Within PET-OMAD-S (machine-learned potential), KF in Fm-3m (+1.6% biaxial strain in the (111) plane) is found to have an E_strain of 1.515 meV/atom and a mean biaxial stress (tension positive) of 0.792 GPa.
Within MACE-MPA-0 (machine-learned potential), Ag3Na3Sb2 in R-3m, no. 166 ([0001] axis strained uniaxially by +1%) is found to have an E_strain of 0.410 meV/atom and a longitudinal stress in uniaxial tension (+) or compression (−) of 0.495 GPa.
Within r2SCAN, SnBi12O20 in I23, no. 197 (uniaxial [111] strain of -3.6%, laterally clamped) is found to have an E_strain of 6.881 meV/atom and a longitudinal stress in uniaxial tension (+) or compression (−) of -3.881 GPa.
Nb2Ta2AsN3 in Pmm2, no. 25 ((001) in-plane biaxial strain of +1.6%, no out-of-plane cell relaxation) was studied in MACE-MPA-0 (machine-learned potential) (remark: doubtful: it relaxed to a cell whose proportions differ from the given one's by over 8%), where its E_strain equals 10.79 meV/atom and its mean biaxial stress (tension positive) equals 8.070 GPa.